1. ZnIn5O8 [F-43m, #216]: a learned potential, quasi-harmonic to first order, on a structure that the potential relaxed and DFT didn't average linear thermal expansion coefficient at room temperature (machine-learning potential) 6.4 ×10⁻⁶ K⁻¹, linear thermal expansivity α averaged over 300–1000 K with a machine-learned force field 7.6 ×10⁻⁶ K⁻¹, Grüneisen γ (300 K, ML potential) 1.15, MLIP-predicted isochoric thermal pressure coefficient at room temperature 2.95 MPa/K, α_a(300 K) from a machine-learned interatomic potential 6.4 ×10⁻⁶ K⁻¹, α_b (300 K, MLIP) 6.4 ×10⁻⁶ K⁻¹